CaYS2 [R-3m, #166], substitutional Pb on the Ca site, substituted fraction x = 1/7
functional: DFT-LDA
remark: doubtful: it includes the strain energy of another functional's geometry
substitution energy: 4.25 eV

Sc3HfSn2C2 [P3m1, #156], neutral missing C atom (next to 3 Hf and 3 Sc), periodic cell with 32 atoms
functional: DFT (PBEsol)
density of states within about 0.4 eV of the Fermi level: 0.402 states/eV per atom

Hf2Pd [Fd-3m, #227], neutral missing Pd atom, periodic cell with 24 atoms
functional: optB86b-vdW
density of states within about 0.4 eV of the Fermi level: 1.153 states/eV per atom

La12AgAl3 [P4/mmm, #123], substitutional Ge on the Al site (site 2 of 2), substituted fraction x = 1/6
functional: r2SCAN meta-GGA
lattice constant a: 4.968 Å
lattice constant c: 19.94 Å
mean distance from the doped site to its 12 nearest neighbours: 3.477 Å
change in volume per atom: -0.747 %

Cr4Ni(010) slab [Fmmm, #69], film 5.8 angstroms in thickness
functional: r2SCAN meta-GGA
remark: doubtful
net magnetic moment: 0.03 μB/atom

Cr3Si-type Ti3Pt, substitutional Au on the Ti site, substituted fraction x = 1/24
functional: SOGGA
density of states within about 0.4 eV of the Fermi level: 1.087 states/eV per atom

CdHg3O4 [Pm, #6]
functional: HSE06+BSE
median energy of the optical transitions: 4.841 eV

Nb2RhS6 [C2/m, #12], ultrathin sheet, 2L
functional: HSE06+D3(BJ)
theoretical band gap: 0.00 eV

YMn2Al2C [P4/mmm, #123], neutral missing Al atom, 24-atom host supercell, chemical potentials taken from the elemental phases
functional: AM05
remark: doubtful: it includes the strain energy of another functional's geometry
formation energy: 2.51 eV

NiAs-type AlAs [P63/mmc], O substituting for As, 1 in 18
functional: DFT (PBEsol)
density of states within about 0.4 eV of the Fermi level: 0.195 states/eV per atom

CuAgIrBr6 [R3, #146]
functional: r2SCAN+D3(BJ)-ATM
remark: doubtful: it includes the strain energy of another functional's geometry
formation energy: -0.57 eV/atom

LuZn12 [C2/m, #12], substitutional In on the Zn site (10-fold site), substituted fraction x = 1/24
functional: r2SCAN meta-GGA
lattice constant a: 10.16 Å
lattice constant b: 8.735 Å
lattice constant c: 5.247 Å
mean distance from the doped site to its 10 nearest neighbours: 2.760 Å
change in volume per atom: 3.360 %

Hf4AuC2P(11-20) slab [P-6m2, #187], film 8.3 angstroms in thickness
functional: r2SCAN meta-GGA
work function: 3.78 eV

KCuH2(110) slab [C2/m, #12], film 16.6 angstroms in thickness
functional: r2SCAN meta-GGA
surface energy: 0.43 J/m2

Cs6Li9S2Br13 [P1, #1], long dopant–dopant distance
functional: HSE06 hybrid DFT
shortest distance between the two S atoms: 4.463 Å

TiSnPt2Se8, substitutional Fe on the Pt site (site 1 of 2) in a sheet, substituted fraction x = 1/6
functional: HSE03
theoretical widest gap near the Fermi level: 0.688 eV
theoretical gap between filled and empty levels: 0.688 eV
net spin moment of the cell: 2 μB
largest spin moment on one atom: 2.600 μB

MoRh3Al2 [P4/mmm, #123]
functional: vdW-DF-cx
density of states within about 0.2 eV of the Fermi level: 0.401 states/eV per atom

Y2Ir3Rh [R-3m, #166]
functional: MACE-MPA-0 (machine-learned potential)
volume: 18.2 Å³/atom

wurtzite indium(III) arsenide, substitutional Al on the In site, substituted fraction x = 1/18
functional: SOGGA
remark: doubtful: it includes the strain energy of another functional's geometry
substitution energy: -0.32 eV

BaIrO3 [P63mc], (10-10) surface, 4.9 Å film
functional: r2SCAN meta-GGA
mean distance to the nearest neighbour: 2.147 Å
distance between the film's outermost nuclei: 3.123 Å
shortest distance between two atoms: 2.011 Å

TiV5Ag8 [Amm2, #38]
functional: DFT (PBEsol)
remark: doubtful
net magnetic moment: 0.11 μB/atom

KScSe2 [R-3m]
functional: HSE06 hybrid DFT
theoretical band gap: 2.33 eV

RuO2 [P42/mnm], N substituting for O, 25% N
functional: r2SCAN+rVV10
density of states within about 0.4 eV of the Fermi level: 0.779 states/eV per atom

Ca2Cu4ZnGe3 [P-4m2, #115], neutral Zn-on-Cu antisite defect (site 2 of 3), 30-atom host supercell, chemical potentials taken from the elemental phases
functional: DFT-LDA
remark: doubtful: it includes the strain energy of another functional's geometry
formation energy: -0.14 eV